Calculated properties

compound  case  method  remark  forward barrier E$_a$,fwd, referenced to the adsorbed reactant [eV]
the reaction Mo(CH2CHCHCH)* → Mo* + CH2CHCHCH* on Mo(110)  -  r²SCAN+rVV10//rev-vdW-DF2  the same calculation in rev-vdW-DF2 missed its lab check  0.66
reaction Ru(acac)2(CO)2* → Ru(acac)2(CO)* + CO* on Ru(0001) precovered with 5.7 NH per nm²  1.59 nm² cell, acac: acetylacetonate  RPBE//rev-vdW-DF2  the reactant is unbound in this method, so this means little  0.16